First-principles data

Compound & Symmetry & Case & Method & Density of states within about 0.2 eV of the Fermi energy [states/eV per atom] & Spin polarization near the Fermi level [%] & Maximum local spin moment [Bohr magnetons] \\
\hline
monoclinic ordered Mn$_{2}$Ga$_{0.5}$Al$_{0.5}$B$_{2}$ & C2/m, #12 & +1.5% biaxial strain in the (010) plane & LDA & 0.707 & 12.81 & 0.332 \\